DFT results

| Crystal | System | Theory | Shortest bond length from Ga to the ligand's phenolic O [Å] | Longest bond length from Ga to the ligand's phenolic O [Å] | Ga–O(H2O) bond length [Å] |
|---|---|---|---|---|---|
| [Ga(C6H4O2)2(H2O)]- (solvent: water) | trigonal bipyramidal, singlet, ligand bound by 4 phenolic O; ligand, in any protonation state: catecholate | B3LYP-D4/C-PCM with no outer waters | 1.910 | 1.938 | 2.054 |